Simulation summary

rock salt ZnO with Se on 8.33% of the anion sites, fully relaxed Zn48O44Se4 supercell by HSE06 on r²SCAN+rVV10 geometries (remark: not checked against measurements) → E_VBM − E_VBM(wurtzite), aligned at the anions 0.33 eV, CBM relative to wurtzite CBM (aligned at the anions) 0.09 eV
zinc and titanium co-doped Al0.75Sc0.25N, hexagonal BN-like polymorph with planarity enforced, 8.33% and 8.33% of cation sites respectively, fully relaxed, single Al28Sc12Ti4Zn4N48 SQS by HSE06 on r²SCAN+rVV10 geometries (remark: not checked against measurements) → E_VBM − E_VBM(wurtzite), aligned at the anions 0.70 eV, CBM relative to wurtzite CBM (aligned at the anions) -0.06 eV
layered hexagonal (held flat) GaN with Sr on 4.17% of the cation sites and Hf on 4.17% of the cation sites, stress-free, one quasi-random Ga44Sr2Hf2N48 cell by HSE06 on r²SCAN+rVV10 geometries (remark: not checked against measurements) → E_VBM − E_VBM(wurtzite), aligned at the anions 0.32 eV, CBM relative to wurtzite CBM (aligned at the anions) -0.05 eV
layered hexagonal Al0.75Sc0.25N (layers constrained to be planar) co-doped with 4.17% Si on the cation sublattice and 4.17% C on the anion sublattice, fully relaxed, single Al34Sc12Si2C2N46 SQS by HSE06 on r²SCAN+rVV10 geometries (remark: not checked against measurements) → E_VBM − E_VBM(wurtzite), aligned at the anions 0.92 eV, CBM relative to wurtzite CBM (aligned at the anions) -0.31 eV
Mg-Hf codoped zincblende Al0.67Sc0.33N with 4.17% and 4.17% of the cations replaced, respectively, fully relaxed, single Al28Sc16Hf2Mg2N48 SQS by HSE06 on r²SCAN+rVV10 geometries (remark: not checked against measurements) → E_VBM − E_VBM(wurtzite), aligned at the anions 0.09 eV, CBM relative to wurtzite CBM (aligned at the anions) -0.52 eV
lithium and tantalum co-doped AlN, hexagonal BN-like polymorph with planarity enforced, 4.17% and 4.17% of cation sites respectively, fully relaxed, single Al44Li2Ta2N48 SQS by HSE06 on r²SCAN+rVV10 geometries (remark: not checked against measurements) → E_VBM − E_VBM(wurtzite), aligned at the anions 0.57 eV, CBM relative to wurtzite CBM (aligned at the anions) -0.15 eV
layered hexagonal (held flat) Zn0.67Mg0.33O with Zr on 2.08% of the cation sites and compensating vacancies on 2.08% of the cation sites, stress-free, one quasi-random Zn30Mg16ZrO48 cell by HSE06 on r²SCAN+rVV10 geometries (remark: not checked against measurements) → E_VBM − E_VBM(wurtzite), aligned at the anions -0.05 eV, CBM relative to wurtzite CBM (aligned at the anions) 0.09 eV
Na-Ga codoped zincblende ZnO with 4.17% and 4.17% of the cations replaced, respectively, fully relaxed, single Zn44Na2Ga2O48 SQS by HSE06 on r²SCAN+rVV10 geometries (remark: not checked against measurements) → E_VBM − E_VBM(wurtzite), aligned at the anions 0.34 eV, CBM relative to wurtzite CBM (aligned at the anions) -0.14 eV
zinc blende Zn0.67Mg0.33O doped with 16.7% Sr on the cation sites, fully relaxed, single Zn24Mg16Sr8O48 SQS by HSE06 on r²SCAN+rVV10 geometries (remark: not checked against measurements) → E_VBM − E_VBM(wurtzite), aligned at the anions 0.02 eV, CBM relative to wurtzite CBM (aligned at the anions) -0.04 eV
strontium and germanium co-doped AlN, hexagonal BN-like polymorph with planarity enforced, 8.33% and 8.33% of cation sites respectively, fully relaxed, single Al40Sr4Ge4N48 SQS by HSE06 on r²SCAN+rVV10 geometries (remark: not checked against measurements) → E_VBM − E_VBM(wurtzite), aligned at the anions 0.43 eV, CBM relative to wurtzite CBM (aligned at the anions) 0.07 eV
zinc and molybdenum co-doped GaN, hexagonal BN-like polymorph with planarity enforced, 37.5% and 12.5% of cation sites respectively, fully relaxed, single Ga24Zn18Mo6N48 SQS by HSE06 on r²SCAN+rVV10 geometries (remark: not checked against measurements; an electronic state is unsure) → E_VBM − E_VBM(wurtzite), aligned at the anions -0.06 eV, CBM relative to wurtzite CBM (aligned at the anions) -0.11 eV
rocksalt-structured GaN with 4.17% of its cation sites taken by Zn and 4.17% by Sn, fully relaxed, single Ga44Zn2Sn2N48 SQS by HSE06 on r²SCAN+rVV10 geometries (remark: not checked against measurements) → E_VBM − E_VBM(wurtzite), aligned at the anions 0.14 eV, CBM relative to wurtzite CBM (aligned at the anions) -1.03 eV
NaCl-type ZnO with Mn substituting 4.17% of the cations, fully relaxed, single Zn46Mn2O48 SQS by HSE06 on r²SCAN+rVV10 geometries (remark: not checked against measurements) → E_VBM − E_VBM(wurtzite), aligned at the anions 0.47 eV, CBM relative to wurtzite CBM (aligned at the anions) 0.25 eV
zinc blende GaN doped with 25% Cr on the cation sites, fully relaxed, single Ga36Cr12N48 SQS by HSE06 on r²SCAN+rVV10 geometries (remark: not checked against measurements) → E_VBM − E_VBM(wurtzite), aligned at the anions 0.09 eV, CBM relative to wurtzite CBM (aligned at the anions) 0.03 eV
zinc blende BeO with Mg on 50% of the cation sites, stress-free, one quasi-random Be24Mg24O48 cell by HSE06 on r²SCAN+rVV10 geometries (remark: not checked against measurements) → E_VBM − E_VBM(wurtzite), aligned at the anions -0.22 eV, CBM relative to wurtzite CBM (aligned at the anions) -0.14 eV
boron and gadolinium co-doped AlN, hexagonal BN-like polymorph with planarity enforced, 8.33% and 8.33% of cation sites respectively, fully relaxed, single Al40B4Gd4N48 SQS by HSE06 on r²SCAN+rVV10 geometries (remark: not checked against measurements; 4f levels left out) → E_VBM − E_VBM(wurtzite), aligned at the anions 0.72 eV, CBM relative to wurtzite CBM (aligned at the anions) -0.15 eV